Simulation summary

Within r2SCAN+D4+SOC, Al2BP2As in I-4m2 is found to have a mean atomic volume of 18 Å³ per atom.